First-principles data

- hydrogen interstitial defect in a-Sn-Zn-O, Sn/Zn = 1/1, model 2 (155 atoms/cell): DFT-r2SCAN (remark: a learned potential made the glass; not checked against measurements; the RPA puts such levels lower in energy; corrected for the glass's own relaxation) charge transition level ε(+1/-1) below the CBM using the lowest-energy site of each charge state (-1 state restricted to the hydride) -1.07 eV
- oxygen interstitial defect in a-In-Ga-O, In/Ga = 3/1, site whose q = 0 relaxed structure is a peroxide, cation distances 2.11 Å (In) and 2.13 Å (In) for one O, 2.12 Å (In) and 2.14 Å (Ga) for the other: DFT-HSE06 (remark: a learned potential made the glass; not checked against measurements, and a related check on crystals missed; a single hole may be bound too weakly; one site in one model; includes a lasting rearrangement of the glass) acceptor level (0/1-) below Ec 0.62 eV, double acceptor level (1-/2-) below Ec 1.02 eV, acceptor level (0/1-) above Ev 1.64 eV, double acceptor level (1-/2-) above Ev 1.23 eV